| Compound | Space group | Method | Remark | top zone-centre optical mode [cm^-1] |
|---|---|---|---|---|
| trigonal CdHg2STe2 | P3m1 | PBEsol | without LO-TO splitting | 238 |